Simulation summary

Formula	Symmetry	Case	Functional	Remark	Result
Li₂Cu₂TeO₆	C2/m, #12	neutral antisite Cu on the Li sublattice, 33-atom cell	DFT-PBEsol	-	net spin moment of the cell 0.000 μB; largest spin moment on one atom 0.548 μB
SrTa₄O₁₁	P6₃22, #182	substitutional P impurity at the O site (site 2 of 3), 1 in 22	optB86b-vdW	-	net spin moment of the cell 1 μB; largest spin moment on one atom 0.339 μB
Al₃P₂As	P3m1, #156	substitutional Ge impurity at the As site, 1 in 4	revTPSS	doubtful: the moment doesn't fit the electron count, so bands are partly filled on this k-mesh	net spin moment of the cell 0.556 μB; largest spin moment on one atom 0.133 μB
LiYB₄H₁₆	P4̄2m, #111	neutral H-site vacancy (site 1 of 3), 44-atom cell	HLE16	-	net spin moment of the cell 0.999 μB; largest spin moment on one atom 0.382 μB
Ga4Al4P7As	P1	neutral H interstitial, 32-atom cell	DFT-PBEsol	doubtful	net spin moment of the cell 0.170 μB; largest spin moment on one atom 0.007 μB
K₂LiGaAs₂	Cmce, #64	substitutional Zn impurity at the Ga site, 1 in 4	vdW-DF2	doubtful	net spin moment of the cell 0.346 μB; largest spin moment on one atom 0.022 μB
ordered MoS₀.₂₅Se₀.₅Te₁.₂₅	Cm, #8	substitutional N impurity at the Se site (site 2 of 2), 1 in 4	hybrid DFT (HSE06)	doubtful	net spin moment of the cell 0.500 μB; largest spin moment on one atom 0.185 μB
monoclinic Sr₂SiO₄	-	substitutional Ga impurity at the Si site, 1 in 4	DFT (r2SCAN)	-	net spin moment of the cell 1 μB; largest spin moment on one atom 0.502 μB
chalcopyrite ZnGeP2	I-42d	Ni substituting for Zn, 1 in 8	r2SCAN+rVV10	doubtful: the moment doesn't fit the electron count, so bands are partly filled on this k-mesh	net spin moment of the cell 1.333 μB; largest spin moment on one atom 0.680 μB
In₂GaN₃	P31m, #157	neutral In-site vacancy (site 2 of 2), 36-atom cell	DFT-PBEsol	doubtful: the moment doesn't fit the electron count, so bands are partly filled on this k-mesh	net spin moment of the cell 2.847 μB; largest spin moment on one atom 0.373 μB
NaSr₄B₃N₆	Im3̄m, #229	neutral Sr-site vacancy, 28-atom cell	DFT (r2SCAN)	-	net spin moment of the cell 1.997 μB; largest spin moment on one atom 0.116 μB
In₂Al₄As₅Sb	P3m1, #156	substitutional Sn impurity at the Al site (site 2 of 4), 1 in 16	vdW-DF-cx	doubtful: the moment doesn't fit the electron count, so bands are partly filled on this k-mesh	net spin moment of the cell 0.556 μB; largest spin moment on one atom 0.104 μB
Mn₂CoAl	F4̄3m, #216	substitutional Zn impurity at the Al site, 12.5% Zn	DFT (r2SCAN)	doubtful: the run may have ended in a false, metastable or unconverged electronic or spin state	net spin moment of the cell 63 μB; largest spin moment on one atom 3.636 μB
breyite (CaSiO3)	P-1	Ag substituting for Ca (site 1 of 3), 1 in 6	AM05	-	net spin moment of the cell 0.999 μB; largest spin moment on one atom 0.467 μB
Li₂BaNb₂O₇	I4/mmm, #139	neutral antisite Li on the Nb sublattice, 24-atom cell	DFT-PBEsol	doubtful	net spin moment of the cell 4 μB; largest spin moment on one atom 0.811 μB
Cs₂NaScH₆	Fm3̄m, #225	neutral antisite Na on the Sc sublattice, 40-atom cell	SCAN+rVV10	-	net spin moment of the cell 2 μB; largest spin moment on one atom 0.129 μB
Mg₂HfSnO₆	R3, #146	neutral Mg-site vacancy (site 1 of 2), 40-atom cell	r2SCAN+rVV10	-	net spin moment of the cell 2 μB; largest spin moment on one atom 0.310 μB
HfPt6Cu	P4/mmm	Mn substituting for Cu, 1 in 4	hybrid DFT (HSE06)	doubtful	net spin moment of the cell 5.408 μB
Rb₂NiAs₂	Cmcm, #63	neutral Rb-site vacancy (16-fold site), 30-atom cell	optB88-vdW	-	net spin moment of the cell 1 μB; largest spin moment on one atom 0.229 μB
ordered Cd₀.₂Hg₀.₄Zn₀.₄Se	Cm, #8	substitutional Mn impurity at the Zn site (site 1 of 2), 1 in 6	DFT-PBEsol	doubtful: the moment doesn't fit the electron count, so bands are partly filled on this k-mesh	net spin moment of the cell 4.875 μB; largest spin moment on one atom 4.187 μB
H₂MnP₂O₇	C2/c, #15	substitutional As impurity at the P site, 1 in 8	DFT (r2SCAN)	-	net spin moment of the cell 20 μB; largest spin moment on one atom 4.375 μB
SiO2	C2/c	Cu substituting for Si (site 1 of 2), 1 in 12	PBEsol+U	-	net spin moment of the cell 2.999 μB; largest spin moment on one atom 1.027 μB
Ra₂MgMoO₆	Fm3̄m, #225	neutral Ra-site vacancy, 30-atom cell	DFT-PBEsol	-	net spin moment of the cell 1.996 μB; largest spin moment on one atom 0.316 μB
ordered AlP₀.₇₅As₀.₂₅	I4̄2m, #121	substitutional Ti impurity at the Al site, 1 in 16	DFT-PBEsol	-	net spin moment of the cell 1 μB; largest spin moment on one atom 0.627 μB
scheelite-type ScVO₄	I4₁/a, #88	substitutional Pt impurity at the vanadium site, 1 in 4	optB88-vdW	-	net spin moment of the cell 0.999 μB; largest spin moment on one atom 0.365 μB
SrPuO₄	R3̄m, #166	substitutional Nb impurity at the Pu site, 1 in 4	hybrid DFT (HSE06)	-	net spin moment of the cell 5 μB; largest spin moment on one atom 2.584 μB
X1-Lu₂SiO₅	-	substitutional Ga impurity at the Si site, 1 in 4	DFT (r2SCAN)	-	net spin moment of the cell 1 μB; largest spin moment on one atom 0.476 μB
In3Al2N5	I-4m2	neutral Al vacancy, 50-atom cell	r2SCAN+D3(BJ)-ATM	-	net spin moment of the cell 3 μB; largest spin moment on one atom 0.517 μB
H₂CuSeO₅	P1̄, #2	neutral interstitial F atom, 36-atom cell	vdW-DF-cx+U	-	net spin moment of the cell 3 μB; largest spin moment on one atom 0.740 μB
BaLa₂O₄	Fd3̄m, #227	substitutional Rb impurity at the Ba site, 1 in 4	r2SCAN+rVV10	doubtful: the moment doesn't fit the electron count, so bands are partly filled on this k-mesh	net spin moment of the cell 0.830 μB; largest spin moment on one atom 0.105 μB
Mg2MnCl6	-	O substituting for Cl (next to 1 Mg and 2 Mn) in a sheet, 1 in 18	TASK	-	net spin moment of the cell 14 μB; largest spin moment on one atom 4.628 μB
UNCl	P4/nmm, #129	substitutional C impurity at the N site, 1 in 8	DFT-PBEsol	-	net spin moment of the cell 14.98 μB; largest spin moment on one atom 1.527 μB